Simulation summary

- gaseous i-C3F7OCH3, name: heptafluoroisopropyl methyl ether: G0W0@ωB97X-D3(BJ)//ωB97X-D3(BJ) (remark: not checked against measurements) binding energy of occupied level 22 counted down from the HOMO, degenerate levels counted once 26.5 eV, binding energy of occupied level 23 counted down from the HOMO, degenerate levels counted once 33.9 eV, binding energy of occupied level 24 counted down from the HOMO, degenerate levels counted once 38.9 eV